Simulation summary

Ti₂N (dititanium nitride) (space group #164), using the Hf₂N cell parameters by PBEsol → average band velocity magnitude at E_F 2.012 10⁵ m/s
InNiZr₂ (space group #123) by HISS → average band velocity magnitude at E_F 3.518 10⁵ m/s, Hill shear modulus 24.16 GPa, E_Hill 67.99 GPa, elastic constant C11 141.5 GPa, elastic constant C12 123.8 GPa, elastic constant C13 98.48 GPa
Ag₃Pt (space group #221) by r2SCAN+SOC → average band velocity magnitude at E_F 8.572 10⁵ m/s
CuLa (space group #166), using the SrCu cell parameters by vdW-DF2 (remark: doubtful) → average band velocity magnitude at E_F 2.108 10⁵ m/s
HfSi (hafnium monosilicide) (space group #63) by HISS (remark: doubtful) → average band velocity magnitude at E_F 6.137 10⁵ m/s
InSc₂Te (space group #160), using the Sc₂InSe cell parameters by PBEsol (remark: doubtful) → average band velocity magnitude at E_F 3.013 10⁵ m/s
CuAu₃ (space group #123) by r2SCAN (remark: doubtful) → average band velocity magnitude at E_F 10.52 10⁵ m/s
CuAu₂Hf (space group #123), using the TaAu₂Cu cell parameters by mBEEF (remark: doubtful) → average band velocity magnitude at E_F 6.679 10⁵ m/s
CuLaSr₂ (space group #99) by PBEsol (remark: doubtful) → average band velocity magnitude at E_F 2.100 10⁵ m/s
PtV (space group #221) by r2SCAN (remark: doubtful) → average band velocity magnitude at E_F 3.318 10⁵ m/s, spin polarization P close to the Fermi level 48.87 %
PtIrScMg (space group #99) by WC+SOC (remark: doubtful) → average band velocity magnitude at E_F 3.991 10⁵ m/s
Pd (palladium) (space group #166) by r2SCAN (remark: doubtful) → average band velocity magnitude at E_F 2.344 10⁵ m/s
SnCu₂Ca (space group #166) by PBEsol (remark: doubtful) → average band velocity magnitude at E_F 8.058 10⁵ m/s
ZnScAl₂ (space group #216) by WC (remark: doubtful) → average band velocity magnitude at E_F 5.994 10⁵ m/s
Al₂CuPt (space group #187) by LDA (remark: doubtful) → average band velocity magnitude at E_F 6.878 10⁵ m/s
NbZn (space group P21/m) by HSE06 (remark: doubtful) → average band velocity magnitude at E_F 3.732 10⁵ m/s
ZnIrSr₂ (space group #160) by optB86b-vdW (remark: doubtful) → average band velocity magnitude at E_F 3.768 10⁵ m/s
PdHf (space group #129) by PBEsol (remark: doubtful) → average band velocity magnitude at E_F 2.779 10⁵ m/s
Zr2AgAl (space group P4/mmm), +0.5% uniaxial strain along [110] by HSE06 → average band velocity magnitude at E_F 4.153 10⁵ m/s, energy difference ΔE with respect to the unstrained lattice 0.080 meV/atom, σ (uniaxial, tension positive) 0.460 GPa
PbAuAs (space group #156), using the AuSbAs cell parameters by r2SCAN (remark: doubtful) → average band velocity magnitude at E_F 9.909 10⁵ m/s
NaSrBa₂ (space group #216), using the Ba₂SrCa cell parameters by rMS-RPBEl (remark: doubtful) → average band velocity magnitude at E_F 2.463 10⁵ m/s
InZrLu₂ (space group #123), using the Sc₂ZrIn cell parameters by HSE06 (remark: doubtful) → average band velocity magnitude at E_F 4.710 10⁵ m/s
ZrWGe₂ (space group #187) by r2SCAN+SOC → average band velocity magnitude at E_F 3.681 10⁵ m/s
InPd₃ (space group #221) by PBEsol (remark: doubtful) → average band velocity magnitude at E_F 3.515 10⁵ m/s
InAgTiZr (space group #99), using the ZrTiCuIn cell parameters by WC (remark: doubtful) → average band velocity magnitude at E_F 3.254 10⁵ m/s
Sr2IrGa (space group R3m) by r2SCAN (remark: doubtful) → average band velocity magnitude at E_F 3.757 10⁵ m/s
ZnMoNb₂ (space group #123), -0.75% axial strain in the [110] direction by PBEsol (remark: doubtful) → average band velocity magnitude at E_F 4.090 10⁵ m/s
AlNi₂Ta (space group #123) by AM05 (remark: doubtful) → average band velocity magnitude at E_F 4.366 10⁵ m/s
CdIr₂Ba (space group #166) by WC (remark: doubtful) → average band velocity magnitude at E_F 2.782 10⁵ m/s
Ga₃Mg (space group #221) by PBEsol (remark: doubtful) → average band velocity magnitude at E_F 12.21 10⁵ m/s
NbMo (space group #227), using the TaNb cell parameters by r2SCAN (remark: doubtful) → average band velocity magnitude at E_F 6.330 10⁵ m/s
MoHfZr (space group #156) by WC (remark: doubtful) → average band velocity magnitude at E_F 3.309 10⁵ m/s